DFT results

crystal & symmetry & functional & remark & result \\
\hline
ordered GeSe0.75S0.25 & P-1 & r2SCAN+rVV10 & - & effective electron mass along c* 0.11 m0; electron mass 24° off the a-axis 1.0 m0; electron effective mass m* along a direction tilted 28° from the reciprocal axis b* 1.1 m0 \\
Sc-Mg-Ga compound ScMg2Ga & P4/mmm & DFT-r2SCAN & metallic, and in good metals electrons carry most of the heat & K/μ 1.82; vl 5.50 km/s; shear sound velocity 3.10 km/s; vm 3.45 km/s; Debye characteristic temperature 379 K; κph,min 0.89 W/(m K) \\
RbSnI2Br & P21/m & r2SCAN+rVV10 shifted to the HSE06 gap & - & RI (long-wavelength limit) 2.09; electronic part of the relative permittivity (εel) 4.37; refractive index at a wavelength of 589 nm 2.22; birefringence Δn at long wavelengths 0.113; birefringence value (Δn) at λ = 589 nm 0.139; νd 10 \\
Rh-Au-Zn compound RhAu5Zn6 & Immm & DFT-r2SCAN & - & Drude plasma frequency 6.92 eV; Fermi velocity vF (rms) 9.58 ×10⁵ m/s; λ × ρ0 10.3 ×10⁻¹⁶ Ω m²; ωp,min 6.34 eV; maximum Drude plasma frequency 7.21 eV; best-axis ρλ 9.19 ×10⁻¹⁶ Ω m² \\
La-Pt-Sn compound La2PtSn3 & Pmm2 & DFT-r2SCAN & - & lightness in the CIE L*a*b* color space 75; a* value 3; CIELAB yellow-blue coordinate b* 0.00; C* value in CIELAB color space 3 \\
Ca5Ge2Bi & I4/mcm & DFT-r2SCAN & metallic, and in good metals electrons carry most of the heat & K/μ 1.26; vl 4.57 km/s; shear sound velocity 2.84 km/s; vm 3.13 km/s; Debye characteristic temperature 304 K; κph,min 0.61 W/(m K) \\
Ag-Sn-Bi compound Ag6SnBi & Pmm2 & DFT-r2SCAN & - & imaginary part of the interband dielectric function at 3 eV 13; imaginary part of the interband dielectric function at 5 eV 4.3 \\
UMnAl2 & Cmcm & DFT-r2SCAN & - & density of states at the Fermi level with spin-orbit coupling 0.86 per eV per atom \\
CsCeGeSe4 & P21 & r2SCAN+rVV10 & - & computed band-gap energy 0.90 eV \\
Y-Ni-Cu compound YNi2Cu3 & P6/mmm & DFT-r2SCAN & - & imaginary part of the interband dielectric function at 0.5 eV 169; imaginary part of the interband dielectric function at 0.75 eV 59; imaginary part of the interband dielectric function at 1 eV 31; imaginary part of the interband dielectric function at 1.25 eV 27; imaginary part of the interband dielectric function at 1.5 eV 20; imaginary part of the interband dielectric function at 2 eV 17 \\
thallium rhodium fluoride (Tl2RhF5) & C2/c & DFT-r2SCAN & - & NN Rh–F separation 1.97 Å; NN Tl–F separation 2.64 Å \\
Mg-Pt compound Mg2Pt & I4/mcm & DFT-r2SCAN & metallic, and in good metals electrons carry most of the heat & κe (Wiedemann–Franz, 300 K) 69 W/(m K); K/μ 1.76; vl 4.31 km/s; shear sound velocity 2.45 km/s; vm 2.72 km/s; Debye characteristic temperature 305 K; κph,min 0.73 W/(m K) \\
titanium niobium gold nitride (TiNb2AuN) & P4/mmm & DFT-r2SCAN & - & density of electronic states at εF 0.50 per eV per atom \\
cesium potassium magnesium hydride (CsK2Mg3H9) & R-3m & DFT-r2SCAN & - & per-atom electron population of the occupied Cs(5p) states 6.0; VBM-referenced center of mass of the occupied Cs 5p partial DOS -7.44 eV; per-atom electron population of the occupied K(3p) states 6.0; VBM-referenced center of mass of the occupied K 3p partial DOS -13.21 eV; per-atom electron population of the occupied H(1s) states 1.6; VBM-referenced center of mass of the occupied H 1s partial DOS -1.66 eV \\
cobalt silicide (Co2Si3) & P-3m1 & DFT-r2SCAN & - & unscreened Drude plasma energy 3.24 eV; lowest unscreened intraband plasma energy over electric-field directions 3.10 eV; energy of the lowest plasmon mode 22.04 eV; solar absorptivity of the opaque material 54 %; daylight transmittance of a 10 nm film 27 %; spectral width of the indefinite-permittivity range 0.00 eV \\
thallium manganese chromium selenide (Tl3Mn2CrSe6) & C2/m & DFT-r2SCAN & - & net magnetic moment μ 0.93 μ_B/atom \\
barium aluminum molybdenum oxide (Ba5AlMo2O11) & Pnma & r2SCAN+U & - & principal component of the electric field gradient at the aluminum site -1.52 ×10²¹ V/m²; asymmetry parameter of the electric field gradient at Al 0.54; magnitude of e²qQ/h at the Al site 5.39 MHz; position of the highest-frequency peak in the aluminum NQR spectrum 1.54 MHz \\
calcium lanthanum bromide (CaLaBr4) & C2/c & r2SCAN+rVV10 & - & NN Ca–Br separation 2.98 Å; NN La–Br separation 3.07 Å \\
Cs2Mo3O9(SeO3) & P63 & DFT-r2SCAN & - & bulk elastic modulus 44 GPa \\
C7H6K3N3O4PbS3 & P21/m & r2SCAN+SOC & - & r²SCAN energy gap with spin-orbit interaction 3.60 eV \\
Y10IrAl3 & P63/mmc & DFT-r2SCAN & - & enthalpy of formation -0.40 eV atom⁻¹ \\
rubidium gadolinium telluride (RbGdTe4) & P4/nbm & r2SCAN+rVV10 & - & elastic stiffness constant C11 63.8 GPa; elastic stiffness constant C12 36.6 GPa; elastic stiffness constant C13 13.1 GPa; elastic stiffness constant C33 39.4 GPa; elastic stiffness constant C44 14.0 GPa; elastic stiffness constant C66 42.1 GPa \\
InSnVBr6 & P312 & DFT-HSE06 & - & magnitude of the largest V magnetic moment within atomic spheres 2.44 μB; magnitude of the largest Sn magnetic moment within atomic spheres 0.17 μB \\
gamma2-CoZn13 & - & DFT-r2SCAN & - & unscreened Drude plasma energy 5.09 eV; lowest unscreened intraband plasma energy over electric-field directions 4.94 eV; energy of the lowest plasmon mode 12.84 eV; plasmonic figure of merit −ε′/ε″ at 633 nm 0.06; solar absorptivity of the opaque material 32 %; daylight transmittance of a 10 nm film 9 % \\
Cu(OH)F & P21/c & r2SCAN+rVV10 shifted to the HSE06 gap & - & n (λ = 589 nm, E at 4° to a) 1.64; refractive index along the b axis at 589 nm 1.73; index of refraction at 589 nm almost perpendicular to the ab-plane 1.74 \\
ZnFeGe2O6 & P21/c & r2SCAN+U & - & computed minimum direct energy gap 1.11 eV \\
Ba-Ga-Sn compound Ba3Ga8Sn3 & C2/m & DFT-r2SCAN & - & density of electronic states at εF 0.33 per eV per atom \\
calcium magnesium indium sulfide (CaMgIn4S8) & R3m & DFT-r2SCAN & - & elastic stiffness constant C11 101 GPa; elastic stiffness constant C12 57.0 GPa; elastic stiffness constant C13 47.5 GPa; elastic stiffness constant C33 96.4 GPa; elastic stiffness constant C44 14.6 GPa; elastic stiffness constant C14 10.2 GPa \\
iron tungsten chloride (FeWCl5) & C2/c & r2SCAN+U+rVV10 & - & NN Fe–Cl separation 2.39 Å; NN W–Cl separation 2.46 Å \\
Cs2BaZnF6 & Fm-3m & DFT-r2SCAN & - & density of states effective mass for electrons 0.44 m0; conduction-band effective DOS at room temperature 7.4e+18 per cm³; energy separation between the two lowest conduction bands 1.18 eV; effective mass (holes) 2.0 m0; density of states effective mass of holes 15 m0; valence band effective density of states Nv at room temperature 1.4e+21 per cm³ \\
rubidium cobalt bromide (RbCoBr4) & I41/amd & r2SCAN+U+rVV10 & - & basal-plane hole effective mass 11 m0; mh* (∥ c) 2.6 m0 \\
RbAg2PSe2S2 & C2 & r2SCAN+rVV10 shifted to the HSE06 gap & - & RI (long-wavelength limit) 2.43; electronic part of the relative permittivity (εel) 5.91; refractive index at a wavelength of 589 nm 2.60; birefringence Δn at long wavelengths 0.154; birefringence value (Δn) at λ = 589 nm 0.211; absorption threshold for vertical transitions at α = 1 μm⁻¹ 2.92 eV \\